Simulation summary

ωB97X-D3(BJ) predicts that the reactant complex of the gas-phase abstraction Rh(Me-amd)(CO)2 + F → Rh(CH3NC(CH3)NCH2)(CO)2 + HF (doublet; Me-amd: N,N'-dimethylacetamidinate) has an entropy minus the summed entropies of the isolated reactants, all at 1 bar and 298 K of -118.9 J/(mol K), a d(Rh–F) of the additional bond between the reactants of 1.97 Å, a Mayer bond order (MBO) of the additional Rh–F bond linking the reactants of 0.67, a total Hirshfeld charge of the reactant 1 fragment of 0.40 e and a net spin population on the first reactant fragment of 0.97. ωB97X-D3(BJ) gives the reactant complex of the gas-phase ligand exchange RhCl3 + SiH3N(CH3)2 → Rh(N(CH3)2)Cl2 + SiH3Cl (singlet) (remark: a ground state's spin is unsure) an entropy minus the summed entropies of the isolated reactants, all at 1 bar and 298 K of -208.9 J/(mol K). ωB97X-D3(BJ) predicts that the reactant complex of the gas-phase ligand exchange PtH2(MeCp)(CH3) + AlH3 → PtH3(MeCp) + AlH2(CH3) (singlet state) has an entropy minus the summed entropies of the isolated reactants, all at 1 bar and 298 K of -152.9 J/(mol K), a d(Pt–Al) of the additional bond between the reactants of 2.76 Å, a Mayer bond order (MBO) of the additional Pt–Al bond linking the reactants of 0.34, a d(H–Al) of the additional bond between the reactants of 2.08 Å, a Mayer bond order (MBO) of the additional H–Al bond linking the reactants of 0.17 and a total Hirshfeld charge of the reactant 1 fragment of 0.35 e. ωB97X-D3(BJ) gives the reactant complex (RC) for the ligand-exchange reaction SiHCl(CH3)2 + BH3 → SiH2ClCH3 + BH2CH3 in the gas phase (singlet state) an entropy minus the summed entropies of the isolated reactants, all at 1 bar and 298 K of -145.7 J/(mol K), a d(Si–B) of the additional bond between the reactants of 2.16 Å, a Mayer bond order (MBO) of the additional Si–B bond linking the reactants of 0.36, a d(H–B) of the additional bond between the reactants of 1.28 Å, a Mayer bond order (MBO) of the additional H–B bond linking the reactants of 0.45 and a total Hirshfeld charge of the reactant 1 fragment of 0.19 e. ωB97X-D3(BJ) predicts that an intermediate of the gas-phase ligand exchange YCp3 + AlH3 → YHCp2 + AlH2Cp (spin singlet, original and newly formed bonds coexisting) has an entropy minus the summed entropies of the isolated reactants, all at 1 bar and 298 K of -129.0 J/(mol K), a d(Y–Al) of the additional bond between the reactants of 3.37 Å, a Mayer bond order (MBO) of the additional Y–Al bond linking the reactants of 0.22 and a total Hirshfeld charge of the reactant 1 fragment of 0.20 e. ωB97X-D3(BJ) (ωB97X-V for some structures) predicts that the product complex of the gas-phase reaction MoO2(acac)2 + Si(NH2)3 → MoO(acac)2 + Si(O)(NH2)3 (doublet; second reactant: a molecular model of a K centre, which is a threefold Si with an unpaired electron; surface modeled: silicon nitride; acac: acetylacetonate) has an entropy minus the summed entropies of the isolated reactants, all at 1 bar and 298 K of -198.0 J/(mol K). ωB97X-D3(BJ) gives the reactant complex of the gas-phase abstraction Cu(Me-amd) + Cl → Cu(CH3NC(CH3)NCH2) + HCl (doublet; Me-amd: N,N'-dimethylacetamidinate) an entropy minus the summed entropies of the isolated reactants, all at 1 bar and 298 K of -113.5 J/(mol K), a d(Cu–Cl) of the additional bond between the reactants of 2.12 Å, a Mayer bond order (MBO) of the additional Cu–Cl bond linking the reactants of 1.02, a total Hirshfeld charge of the reactant 1 fragment of 0.43 e and a net spin population on the first reactant fragment of 0.92. ωB97X-D3(BJ) predicts that the reactant complex (RC) for the ligand-exchange reaction TaHBr4 + AlH3 → TaH2Br3 + AlH2Br in the gas phase (singlet state) has an entropy minus the summed entropies of the isolated reactants, all at 1 bar and 298 K of -159.5 J/(mol K), a d(Ta–Al) of the additional bond between the reactants of 2.84 Å, a Mayer bond order (MBO) of the additional Ta–Al bond linking the reactants of 0.39, a d(H–Al) of the additional bond between the reactants of 1.72 Å, a Mayer bond order (MBO) of the additional H–Al bond linking the reactants of 0.41 and a total Hirshfeld charge of the reactant 1 fragment of 0.03 e. ωB97X-D3(BJ) predicts that the product complex of the gas-phase ligand exchange Pt(CH3)2(cod) + Al(C2H5)3 → Pt(C2H5)(CH3)(cod) + Al(C2H5)2(CH3) (singlet; cod: 1,5-cyclooctadiene) has an entropy minus the summed entropies of the isolated reactants, all at 1 bar and 298 K of -204.2 J/(mol K), a d(Pt–Al) of the additional bond between the reactants of 2.74 Å, a Mayer bond order (MBO) of the additional Pt–Al bond linking the reactants of 0.25 and a total Hirshfeld charge of the reactant 1 fragment of 0.21 e. ωB97X-D3(BJ) predicts that the initial complex formed between WO(OH)3F and H2O in the gas phase before protolytic cleavage to WO(OH)4 and HF (singlet state) has an entropy minus the summed entropies of the isolated reactants, all at 1 bar and 298 K of -138.1 J/(mol K) and a total Hirshfeld charge of the reactant 1 fragment of -0.18 e. ωB97X-D3(BJ) predicts that an intermediate of the gas-phase ligand exchange Ir(EtCp)(cod) + AlCl3 → Ir(cod)Cl + Al(EtCp)Cl2 (singlet, with both the old and the new bonds; cod: 1,5-cyclooctadiene) has an entropy minus the summed entropies of the isolated reactants, all at 1 bar and 298 K of -179.9 J/(mol K) and a total Hirshfeld charge of the reactant 1 fragment of 0.19 e. ωB97X-D3(BJ) gives the reactant complex of the gas-phase ligand exchange Mo(CH2CHCH2)Cp(CO)2 + AlI3 → MoCpI(CO)2 + Al(CH2CHCH2)I2 (singlet state) an entropy minus the summed entropies of the isolated reactants, all at 1 bar and 298 K of -183.1 J/(mol K), a d(O–Al) of the additional bond between the reactants of 1.90 Å, a Mayer bond order (MBO) of the additional O–Al bond linking the reactants of 0.61 and a total Hirshfeld charge of the reactant 1 fragment of 0.30 e.